First-principles data

SnCaO₃ (1 1 0) surface (Cmcm), t_film = 9.0 Å; mBEEF; theoretical smallest direct gap 2.182 eV
NbAu4Ag (P4/mmm), neutral Au vacancy (next to 8 Au and 4 Nb), 24-atom cell; HSE06; density of states within about 0.4 eV of the Fermi level 0.435 states/eV per atom
AgNCO (P2₁/m); r2SCANh; theoretical widest gap near the Fermi level 4.161 eV; theoretical gap between filled and empty levels 4.161 eV
Ga3Al4BN8 (Cm), Pb substituting for Ga (site 2 of 2), 1 in 12; r2SCAN+rVV10 (remark: doubtful: it includes the strain energy of another functional's geometry); substitution energy 5.4 eV
Sn₂InPdBa, (100) surface slab, around 10 Å in thickness, indices relative to the ordered structure's axes, outermost In exchanged for Ga; PBEsol; work function 3.6 eV
SnLiBr₃ (P2₁/m); r2SCAN; lattice constant a 7.246 Å; lattice constant b 4.344 Å; lattice constant c 10.22 Å; density 3.773 g/cm³; mean distance to the nearest neighbour 2.669 Å; β of the conventional cell 90.77 °
PdSe₆I₂, 2D sheet; HSE06+D3(BJ); electron affinity 4.2 eV
IrRuSrSi₂ (1 0 0) surface (I-4m2), t_film = 6.2 Å; LDA; work function 4.1 eV
Pd2O3 (Cmmm), neutral C interstitial, 30-atom cell, Pd-rich; SG4 (remark: doubtful: it includes the strain energy of another functional's geometry); formation energy 1.6 eV
La4Ru4SnGeSi2 (I4mm); MACE-MPA-0 (machine-learned potential); formation energy -0.7 eV per atom
Sn₂Ni₃Sb₂ (P1), neutral antimony-on-tin antisite defect (SbSn) (6-fold site), 35-atom cell, μ_i = μ_i(pure element); HSE06 (remark: doubtful: it includes the strain energy of another functional's geometry); formation energy 0.2 eV
CaMgAuAl (C2/m), (100) surface, 10.3 Å film; PET-MAD-S 1.6 (machine-learned potential); surface energy 0.8 J/m²
TaNb2Mo4W4 (C2/m); MACE-MPA-0 (machine-learned potential); highest zone-centre vibration of the computed cell 260.0 cm⁻¹; energy of mixing from TaNb2W8 and TaNb2Mo8 in the C2/m structure -6.252 meV/atom
AuBa₂N (R-3m); WC; electron effective mass 0.21 electron masses
KN₂O₂SF₅ (P2₁/m), selenium substitutional on sulfur (SeS), on 1 of 4 sublattice sites; r2SCAN+rVV10 (remark: doubtful: it includes the strain energy of another functional's geometry); substitution energy 0.8 eV
HfMgSb (0 0 1) surface (P4/nmm), t_film = 14.7 Å; r2SCAN; surface energy 0.6 J/m²
Cu₄Si₂TeSe₅ (P1); PET-OMAD-S (machine-learned potential); shear modulus (Hill average) 28.17 GPa; Young's modulus (Hill average) 74.40 GPa; highest zone-centre vibration of the computed cell 403.6 cm⁻¹; energy of mixing from Cu2SiSe3 and Cu2SiTe3 in the Cc structure 12.59 meV/atom; Poisson's ratio (Hill average) 0.320; longitudinal speed of sound in a polycrystal 4.415 km/s
L12-ordered Pt₃Co, aluminum substitutional on cobalt (AlCo), on 1 of 8 sublattice sites; PBEsol; substitution energy -2.3 eV
L21 AlCo₂Nb, neutral cobalt-on-niobium antisite defect (CoNb), 32-atom host supercell; HSE06; density of states within about 0.4 eV of the Fermi level 0.253 states/eV per atom; net spin moment of the cell 20.12 μB; largest spin moment on one atom 2.340 μB
MoBr₂Cl₂ (C2/m); HSE06 (remark: doubtful: it includes the strain energy of another functional's geometry); formation energy -0.8 eV per atom
VNa₃O₃S (R3c), silicon substitutional on vanadium (Si(V)), on 1 of 4 sublattice sites; TPSS; net spin moment of the cell 1 μB; largest spin moment on one atom 0.269 μB
YS, (001) surface slab, ~11 Å thick, outermost Y replaced by Gd; HSE06; magnetic moment 1.8 μB per atom
GaCoY (P31m), indium substitutional on gallium (InGa), on 1 of 9 sublattice sites; r2SCAN+SOC (remark: doubtful: it includes the strain energy of another functional's geometry); substitution energy 0.3 eV
Cu₃Si₂ (R-3m), neutral missing copper atom (VCu) (next to 6 Cu and 6 Si), 35-atom cell, Si-rich growth conditions; r2SCAN; formation energy 0.6 eV